{"formula": "one Cu adatom on Cu(100) with substitutional Al at x = 0.25 in the first atomic layer", "xc": "r2SCAN+rVV10", "remark": "the added element's arrangement is assumed", "distance to the closest Cu atom at the energetically most favorable site [angstrom]": 2.39, "adatom z coordinate at its ground-state site, with the clean surface's topmost atom at z = 0 [angstrom]": 1.52, "Bader charge at the most stable site [e]": -0.33, "unsigned Hirshfeld spin moment of the adatom in its ground-state adsorption site [Bohr magnetons]": 0.00}